First-principles data

* amorphous In-Zn oxide (In:Zn = 1:1), O atom (bonded to 3 In and 1 Zn; 3.88 Å from the defect) at interstitial H (charge +1; as a hydroxyl; nearest metals Zn at 2.3 Å, Zn at 2.5 Å, In at 2.6 Å, Zn at 2.9 Å and In at 2.9 Å): LAK on r2SCAN geometries (remark: such values missed their lab check; a learned potential made the glass) C_Q(¹⁷O) -2.36 MHz
* gaseous Fe(guan)3, guan: N,N'-diisopropyl-2-dimethylamidoguanidinato: ωB97M-V//PBE0-D3(BJ) (remark: a ground state's spin is unsure) ground-state multiplicity 6